Calculated properties

| formula | symmetry | case | theory | remark | result |
|---|---|---|---|---|---|
| hafnium metal (Hf) | #194 | Pd_i center | optB86b-vdW on r2SCAN geometries | not checked against measurements | solution energy (against bulk Pd) 1.78 eV |
| solid CuCl | F-43m | etch reaction CuCl(s) + Htfac(g) → Cu(tfac)(g) + HCl(g) (tfac = trifluoroacetylacetonate) | rev-vdW-DF2//r2SCAN+rVV10 | only r2SCAN+rVV10 has a lab check's verdict | overall reaction energy per atom removed 2.32 eV |
| ScAl2 | #227 | free-standing (111) nanofilm (thickness 1.53 nm), [10-1] transport at 300 K, 13 atomic layers, two Al-terminated surfaces with an as-cut outer Al–Sc interlayer distance of 1.64 Å | r2SCAN | not checked against measurements | ballistic conductance per width 7.79 G₀/nm; ballistic conductance per cross-sectional area 0.395 ×10¹⁵ S/m²; ratio to the bulk's ballistic conductance per area 0.726; ratio to the bulk's conductivity (at the same constant relaxation time) 0.623 |
| Pt(111) (clean surface) | - | ordered monolayer of the carboxylic acid C7H6O2 (R-COOH → RCOO* + ½ H2, R = phenyl), molecules packed at 5 per nm², 2 to a cell | rev-vdW-DF2 | not checked against measurements | reaction energy per molecule (from the uncoated surface and the gas, negative if favourable) -0.62 eV; reaction energy per area (from the uncoated surface and the gas, negative if favourable) -3.1 eV/nm²; work function of the uncoated surface 5.96 eV |
| platinum dialuminide (PtAl2) | #225 | C1 (fluorite) structure, pulled along [111] with a hydrostatic tensile preload held at 2 GPa, other stresses relaxed, stress and strain net of the preload | PBEsol | - | true tensile stress (at 15% tensile strain) 12.5 GPa |
| amorphous Ga-Zn oxide (Ga:Zn = 2:1) | - | Ga atom (bonded to 5 O; to 4 O without the defect; 3.88 Å from the defect) at interstitial H (charge -1; as a hydroxyl; nearest metals Ga at 2.5 Å, Zn at 2.5 Å, Zn at 2.5 Å, Zn at 2.6 Å and Ga at 2.7 Å) | r2SCAN | not checked against measurements; a learned potential made the glass; metals trap two of the electrons; includes a lasting rearrangement of the glass; without the cell's charged background, about 0.2 eV higher per unit of positive charge; with the core hole its sign may differ | initial-state Ga 1s binding-energy shift (relative to its element's mean in the defect-free film) -0.06 eV; initial-state Ga 1s binding-energy shift (relative to the same atom without the defect) -0.02 eV |
| metallic silver (Ag) | #225 | Ti_Ag at the unstable stacking fault along the 1/6[11-2] slip path on (111) | PBEsol on r2SCAN geometries | not checked against measurements; this method finds another magnetic state | segregation energy (on the site nearest the fault plane, negative if bound) 0.048 eV; segregation energy (on the lowest site near the fault, negative if bound) 0.008 eV |
| HfO2/SiO2 gate stack on Si(001) | - | O atom (bonded to 2 Si at 1.62 to 1.70 Å and 1 Hf at 2.42 Å; 2.5 Å from the defect's centre; 0.9 Å into the amorphous SiO2 from the SiO2/HfO2 interface nearest the channel's upper face) at an O vacancy (charge 0; 1.6 Å into the amorphous SiO2 from the SiO2/HfO2 interface nearest the channel's upper face) in a stack | r2SCAN ΔSCF on HSE06 geometries | atoms' shifts narrowly missed their lab check; one small model of the interface | core-level O 1s binding-energy shift (relative to the same atom without the defect) 1.99 eV |
| hydroxyl-covered (0001) face of alpha-Al2O3 bearing 15.3 bridged OH groups per square nanometre | - | Al atom (in C4H10AlO3; bonded to 2 C and O, and to 2 O of the surface) of the adsorbed product of the step O-AlEt2* + O3 → O-AlEt(CH2CH2-OOOH)* (earlier: AlEt3 monomer binds at O-H and loses Et as C2H6), adsorbed at an areal density of 0.73/nm² | r2SCAN ΔSCF on r2SCAN+rVV10 geometries | its lab check passed, but had no case like this; the product may have lower forms | core-level Al 2p3/2 binding-energy shift (relative to the substrate's own line) -0.31 eV; initial-state part of the Al 2p3/2 shift (relative to the substrate's own line) -0.32 eV; final-state (screening) part of the Al 2p3/2 shift (relative to the substrate's own line) 0.01 eV |
| anatase cell of 16 TiO2 units with 1 Er and 1 Ta occupying Ti positions | - | lowest-energy config. found, stress σ = 0, s.g. P1, ideal anatase axes a ≤ b | r2SCAN+rVV10 | not checked against measurements; includes local shifts around the defects | mean polar displacement of Ti along a 0.010 Å; mean polar displacement of Ti along b 0.002 Å; mean polar displacement of Ti along c 0.001 Å |
| Ti:ZrO2 in the antipolar Pbca phase, 12.5 cation% Ti | - | ε_xx = ε_yy = +2% referred to the polar phase's (001) plane, this phase's own lowest-energy orientation, one SQS realization, Zr28Ti4O64 | LDA | not checked against measurements | shortest edge of the pseudocubic cell 4.862 Å; middle edge of the pseudocubic cell 5.071 Å; longest edge of the pseudocubic cell 5.289 Å |
| gaseous triplet NiH(CH3O)Cl2 | - | - | ωB97X-D3(BJ) | a species has a lower, rearranged form; a species is a high-lying triplet, not what would really form | dipole moment 3.45 D |
| amorphous oxide of Ga and Zn in the atomic ratio 1:5 | - | Zn atom (bonded to 3 O; 3.53 Å from the defect) at an O vacancy holding two H (charge 0; as two H on metals; the missing O was bonded to 4 Zn; nearest metals Zn at 2.0 Å, Zn at 2.1 Å, Zn at 2.4 Å, Zn at 2.8 Å and Zn at 2.9 Å) | LAK on r2SCAN geometries | such values missed their lab check; a learned potential made the glass; includes a lasting rearrangement of the glass | quadrupole coupling C_Q of ⁶⁷Zn 52.3 MHz |
| amorphous SiO2 with a free OH density of 1.4 nm⁻² | - | etch step (*O)Si(OH)3 + H2O(g) → *OH + Si(OH)4(g) (H2O breaking the last Si-O back bond; once the site has reacted with 2 H2O), Si site with initial Si-O bond lengths of 1.62, 1.63, 1.63 and 1.64 Å, cleavage of the 1.64 Å bond, 1.45 nm² surface cell | HSE06-D3(BJ)//r2SCAN+rVV10 with a ωB97M-V cluster correction | not checked against measurements; one patch of a glass that a learned potential made; one site of one small amorphous model; the surface is metastable, as it has a lower form | adsorption energy before reaction (negative if bound) -1.29 eV; reaction energy (from the separated reactants to the separated products) 0.85 eV; reaction energy (from the separated reactants to the adsorbed products, before desorption) -0.29 eV; desorption energy of the gaseous product 1.14 eV |
| NbCl5 on NH-terminated TiN(111), with 1 ML NH in the next-layer N sites | - | molecular adsorption, coverage 1.08 nm⁻² | rev-vdW-DF2 | not checked against measurements; an idealized termination | adsorption energy (negative if bound) -1.34 eV |
| gas-phase ligand exchange Ir(Me-amd)(CO)2 + BH3 → IrH(CO)2 + BH2N(C(CH3)(NCH3))(CH3) | - | Me-amd: N,N'-dimethylacetamidinate | ωB97X-D3(BJ) | - | reaction entropy at 298 K and 1 bar 32.4 J/(mol K) |
| N dangling bond (backed by two Si) near the interface of Si2N2O on Si(001) | - | 3.2 Å into the amorphous Si2N2O from interface 2, total charge 0, reaction: N• + H2 → N-H + H | RPBE | one path at one site in one model; only one step of a longer route, starting from an intermediate; not checked against measurements | reverse barrier 0.39 eV |
| titanium trialuminide (Al3Ti) | #139 | free-standing (101) nanofilm (thickness 1.13 nm), D0₂₂ phase, N = 13 layers, Al-terminated both sides, cut at 0.87 Å above the next Al layer, 300 K, j ∥ [1-1-1] | RPBE on rescaled r2SCAN geometries | not checked against measurements | ballistic conductance per width (Fermi level shifted by -0.2 eV) 7.20 G₀/nm; ballistic conductance per width (Fermi level shifted by -0.1 eV) 6.63 G₀/nm; ballistic conductance per width (Fermi level shifted by +0.1 eV) 4.35 G₀/nm; ballistic conductance per width (Fermi level shifted by +0.2 eV) 3.96 G₀/nm |
| Al/Ru-terminated RuAl(110) with adsorbed N(CH3)2 | - | - | optB88-vdW//rev-vdW-DF2 | the same calculation in rev-vdW-DF2 missed its lab check | formation energy (against CH4(g), NH3(g) and H2(g)) 1.21 eV |
| gaseous Co(acac)2 | - | name: bis(acetylacetonato)cobalt | binary-encounter-Bethe (BEB) theory on G0W0 levels//ωB97X-D3(BJ) | not checked against measurements | electron-impact ionization rate coefficient (Maxwellian electrons, kT = 2 eV) 9.1e-16 m³/s; electron-impact ionization rate coefficient (Maxwellian electrons, kT = 3 eV) 6.7e-15 m³/s; electron-impact ionization rate coefficient (Maxwellian electrons, kT = 5 eV) 4.2e-14 m³/s; electron-impact ionization rate coefficient (Maxwellian electrons, kT = 10 eV) 2.2e-13 m³/s |
| a Ga dangling bond (backed by three N) with added H near the interface of SiO2 on GaN(1-100) | - | 0.7 Å into the GaN from interface 2 | r2SCAN | one site in one model; this method missed its lab check | Ga-H bond length (charge state 0) 1.521 Å; harmonic Ga-H stretch wavenumber (charge state 0) 2120 cm-1; anharmonic Ga-H stretch wavenumber (charge state 0) 2061 cm-1; harmonic Ga-D stretch wavenumber (charge state 0) 1511 cm-1; anharmonic Ga-D stretch wavenumber (charge state 0) 1481 cm-1 |
| atomic H adsorbed on Ru(0001) precovered with 1.3 hfac per nm² | - | 1.59 nm² cell, hfac: hexafluoroacetylacetonate | rev-vdW-DF2 | - | net Bader charge on the adsorbate -0.26 e; work function change on adsorption 0.00 eV; highest harmonic wavenumber of the adsorbate 1082 cm-1 |
| In-Ga-Zn oxide (amorphous, 2:3:1 metal atomic ratio) | - | O atom (bonded to 2 In and 1 Ga; 3.24 Å from the defect) at an O vacancy (charge 0; the missing O was bonded to 1 In and 2 Ga; nearest metals Ga at 1.6 Å, In at 1.7 Å, Ga at 2.2 Å, Zn at 2.9 Å and In at 3.1 Å) | LAK on r2SCAN geometries | such values missed their lab check; a learned potential made the glass | quadrupole coupling C_Q of ¹⁷O 4.65 MHz |
| α-gallium sesquioxide | - | Ba_Ga center | DD-RSH-CAM | this method missed its lab check on levels | zero phonon line (electron capture at charge 0) 3.64 eV; relaxation energy (electron capture at charge 0) 1.33 eV; mean phonon energy (electron capture at charge 0) 73 meV; lower bound on the Huang Rhys factor (electron capture at charge 0) 18.2; classical barrier to nonradiative capture (electron capture at charge 0) 1.01 eV; emission peak if radiative (electron capture at charge 0) 2.31 eV |
| *SiHI → *SiI + *H on the Si/Ti-terminated Ti5Si3(0001) facet | - | - | optB88-vdW//rev-vdW-DF2 | not checked against measurements; the program warned about an electronic state | reaction energy (each species adsorbed separately) -0.54 eV |
| 4H-carborundum | - | C_Si-Mg_Si associate, 4H polytype, charge -2, C1 symmetry, local vibrational mode: the highest of 4, mostly of atoms other than the defect's C, in a phonon gap | r2SCAN | - | share of the mode's kinetic energy (on a C 1.66 Å from the defect's C) 0.38; share of the mode's kinetic energy (on a nearby C) 0.12; share of the mode's kinetic energy (on a C 1.70 Å from the defect's C) 0.07; share of the mode's kinetic energy (on the defect's C) 0.06; share of the mode's kinetic energy (on a C 1.71 Å from the defect's C) 0.05 |
| CCCC(C)O* → CCCCC* + O* on η2-CuAl(001) (Al/Cu-terminated, axis convention b < c < a) | - | - | RPBE//rev-vdW-DF2 | not checked against measurements; the surface itself rearranges | reaction energy (each species adsorbed separately) -0.92 eV |
| bare Cu(111) | - | C atom (in C11H10Co2O5; bonded to O and Co, and to Cu of the surface; C-O 1.17 Å, C-Co 1.84 Å, C-surface Cu 2.05 Å; one of 2 alike) of the adsorbed product of the step CCTBA → CO* + C11H10Co2O5* (CCTBA dissociates at its Co-C bond), coverage 1.14 per nm² | RPBE ΔSCF on r2SCAN+rVV10 geometries | its lab check passed, but had no case like this; the product may have lower forms | core-level C 1s binding energy (from the Fermi level, calibrated to one measured line) 285.93 eV |
| substitutional W at the Ni site of the Σ5 (210)[001] symmetric tilt grain boundary in CsCl-type NiAl | - | lowest-energy site, one solute atom per 0.73 nm² | r2SCAN | - | shortest W-Ni distance from the solute 2.42 Å; shortest W-Al distance from the solute 2.55 Å; Bader charge of the W solute -1.95 e; Voronoi volume of the W solute 13.2 Å³ |
| hexagonal boron nitride | - | H_i center, total magnetic moment 0 μB for q = +1 and 1 μB for q = 0 | HSE06 | one charge is never the lowest (negative U); such values missed their lab check | relaxation energy (charge +1, from the geometry of charge 0) 3.15 eV; Huang Rhys factor (charge +1, from the geometry of charge 0) 16; effective phonon energy (charge +1, along the +1/0 configuration coordinate) 200 meV; relaxation energy (charge 0, from the geometry of charge +1) 1.29 eV; Huang Rhys factor (charge 0, from the geometry of charge +1) 17; effective phonon energy (charge 0, along the +1/0 configuration coordinate) 74 meV |
| niobium(III) nitride (NbN) | #225 | pure shear stress on the (111) plane in the [1-10] direction | r2SCAN | in r2SCAN the structure is unstable, or nearly so, even before it's strained | distance between the Nb-N neighbours that the load stretches most (at 0% shear strain) 2.206 Å; distance between the Nb-N neighbours that the load stretches most (at 1.4% shear strain) 2.212 Å; distance between the Nb-N neighbours that the load stretches most (at 3.5% shear strain) 2.222 Å; distance between the Nb-N neighbours that the load stretches most (at 7% shear strain) 2.243 Å; distance between the Nb-N neighbours that the load stretches most (at 8.8% shear strain) 2.254 Å; distance between the Nb-N neighbours that the load stretches most (at 9.6% shear strain) 2.259 Å |
| hydroxylated monoclinic HfO2(-111) with 2.3 terminal and 2.3 bridging OH/nm² | - | reaction O-SiH2(NHtBu)* + H2O → O-SiH2(OH)* + tBuNH2 (co-reactant's ligand exchange; following O-H* + SiH2(NHtBu)2 → O-SiH2(NHtBu)* + tBuNH2; the grafted Si is bonded to two O of the surface), 1.31 nm² surface cell | HSE06-D3(BJ)//r2SCAN+rVV10 | r2SCAN+rVV10 missed its lab check on barriers; a higher saddle may lie on the way; other bonds change too; the barrier may be largely the molecule's release from another site | reverse barrier (from the adsorbed products) 1.68 eV |